| Compound | Space group | Case | experiment | Functional | Remark | Result |
|---|---|---|---|---|---|---|
| (010) HgPb5Te6 surface | C2/m, monoclinic | t_film = 13.5 Å | - | HISS | - | calculated E_g 1.47 eV |
| HgCd2SnS4 | I-4, tetragonal | - | - | r²SCAN | doubtful: the cell and its end members may not have kept one structure | formation energy referenced to the I-42m phases of SnHg3S4 and SnCd3S4 2.140 meV atom⁻¹ |
| niobium(IV) selenide | P63/mmc, hexagonal | - | - | r²SCAN+SOC | - | N(E) within ~0.4 eV of E_F 0.600 states/eV per atom |
| (110) InZnHf2 surface | P4/mmm, tetragonal | t_film = 4.3 Å | - | r²SCAN | - | mean nearest-neighbour distance 2.812 angstrom; separation of the film's two opposite outermost atomic planes 2.592 angstrom; shortest interatomic distance 2.710 angstrom |
| (100) NiPdFe surface | I4mm, tetragonal | t_film = 3.9 Å | - | PBEsol | - | N(E) within ~0.2 eV of E_F 1.063 states/eV per atom; spin polarization P close to the Fermi level -64.13 % |
| (010) ordered CdS0.6Se0.4 surface | Cm, monoclinic | t_film = 6.3 Å | - | r²SCAN | - | valence band maximum below the vacuum level 6.00 eV |
| AgHS | Aem2, orthorhombic | freestanding sheet, thickness 1 layer | - | HSE06+D3 | - | electron effective mass 0.49 m_e |
| alpha-nickel(II) molybdate | - | substitutional magnesium impurity at the nickel site (site 1 of 2), 1/4 substitution | - | MVS | - | net magnetic moment of the simulation cell (spin only) 5.998 Bohr magnetons; maximum site-projected spin moment 1.664 Bohr magnetons |
| Cd6S5Se | P1, triclinic | substitutional arsenic impurity at the sulfur site (site 2 of 3), 1/15 substitution | - | r²SCAN | - | substitutional energy 2.47 eV |
| YMoN3 | C2/c | (001) surface, 11.5 Å film | - | HISS+SOC | - | calculated E_g 2.88 eV |
| (110) InPd2Mg3 surface | P4/mmm, tetragonal | t_film = 8.7 Å | - | MACE-MPA-0 (machine-learned potential) | - | γ_surf 0.85 J m-2 |
| zirconium trisulphide | P21/m, monoclinic | substitutional bismuth impurity at the zirconium site, 1/8 substitution | undoped ZrS3 (ZrSe3 type, P21/m): optical gap = 2.2 eV (optical absorption) | HSE06+D3(BJ) | - | calculated largest eigenvalue gap in the neighborhood of the Fermi level 1.241 eV; calculated occupied-unoccupied gap 0.303 eV; net magnetic moment of the simulation cell (spin only) 1 Bohr magnetons; maximum site-projected spin moment 0.144 Bohr magnetons |
| YTe2 | P4/nmm | (100) surface, 6.6 Å film | - | r²SCAN+SOC | - | N(E) within ~0.2 eV of E_F 0.641 states/eV per atom |
| Ti2FeSi2 | P4/mbm, tetragonal | - | - | LDA | - | calculated E_g 0.00 eV |
| (110) Al5Ni2Rh2Ir surface | P4/mmm, tetragonal | t_film = 6.2 Å | - | SG4 | - | work function φ 4.79 eV |
| CrNiN2 | I-42d | (110) surface, 4.5 Å film | - | LDA | - | N(E) within ~0.2 eV of E_F 0.618 states/eV per atom; spin polarization P close to the Fermi level 22.74 %; maximum site-projected spin moment 0.590 Bohr magnetons |
| (100) BiBa4I5 surface | Immm, orthorhombic | t_film = 10.3 Å | - | r²SCAN | - | γ_surf 0.36 J m-2 |
| (110) L21 AlCo2Ta surface | - | t_film = 4.2 Å | - | SevenNet-l3i5 (machine-learned potential) | - | γ_surf 1.83 J m-2 |
| Fe2PtAl3 | P4/mmm | - | - | PBEsol+DMFT | - | maximum dynamically screened moment of a d shell in the paramagnetic state 0.336 Bohr magnetons; largest unscreened (instantaneous) d-shell local moment 1.636 Bohr magnetons; quasiparticle mass enhancement 1/Z 1.443 |
| NiAs-type baria | - | substitutional lutetium impurity at the barium site, doped with 12.5% lutetium | - | PBEsol | - | calculated occupied-unoccupied gap 0.000 eV |
| (11-20) Sc2PBi surface | P63/mmc, hexagonal | t_film = 3.8 Å | - | HSE06 | doubtful: it includes the strain energy of another functional's geometry | γ_surf 0.79 J m-2 |
| rubidium indium molybdate | P-3m1, trigonal | - | - | DD-PBE0 | - | calculated largest eigenvalue gap in the neighborhood of the Fermi level 7.406 eV; calculated occupied-unoccupied gap 7.406 eV |
| GaNi2Pt | I-4m2, tetragonal | neutral nickel vacancy (site 1 of 2), 32-atom supercell, referenced to the pure elements | - | r²SCAN | - | E_form 0.81 eV |
| alpha-yttrium sulfofluoride | P4/nmm, tetragonal | - | - | HSE06 | - | calculated E_g 2.24 eV |